Simulation summary

[HSE06 hybrid DFT] elpasolite K2NaCuF6: computed widest band gap in the vicinity of the Fermi level = 4.902 eV, computed gap between the highest occupied and lowest unoccupied levels = 3.711 eV, largest local magnetic moment (spin contribution) = 1.256 μ_B
[PET-OMat-S (machine-learned potential)] Ta9V3Nb2 (P1): volume = 17.3 Å3/atom
[r2SCAN meta-GGA] Co3PdN (#221), neutral cobalt antisite on the palladium site, 35-atom cell, from the pure elements: energy of formation = 0.43 eV
[DFT (PBEsol)] Ni2MnFe (#123): N(E) within ~0.4 eV of EF = 1.299 states/eV per atom, near-EF spin polarization = 23.43 %, largest local magnetic moment (spin contribution) = 2.319 μ_B, magnetocrystalline anisotropy energy (positive for an easy axis) = 0.054 meV per atom, volumetric magnetocrystalline anisotropy Kmc (positive for easy axis, negative for easy plane) = 0.803 MJ/m³, μ_orb of the most magnetic element = 0.021 μ_B
[r2SCAN meta-GGA] ordered In0.5Ga0.5P0.75As0.25(11-20) (#156), 10.1 Å film: conduction band minimum below the vacuum level = 3.76 eV
[DFT (PBEsol)] RbH2OF(0 1 0) (#62), 6.2 Å film: ionization potential = 6.37 eV
[MACE-MPA-0 (machine-learned potential)] MgZn2CoF8 (#2): volume = 12.1 Å3/atom
[r2SCAN meta-GGA] LaPdIn4Ga2 (#123), neutral hydrogen interstitial, 32-atom cell: N(E) within ~0.4 eV of EF = 0.285 states/eV per atom